Formula & System & Method & Zero-point correction to the activation barrier [eV] & Zero-point correction to the reaction energy to the separated products [eV] \\
\hline
low-cristobalite SiO$_2$(101) carrying 4.9 single (Q³) SiOH groups per 100 Å² & reaction O-Hf(OiPr)3* → O-Hf(OH)(OiPr)2* + MeCH=CH2 (alkene elimination; following O-H* + Hf(OiPr)4 → O-Hf(OiPr)3* + iPrOH; the grafted Hf is bonded to one O and one OH of the surface), lateral cell size 1.63 nm² & r²SCAN+rVV10 & -0.16 & -0.13 \\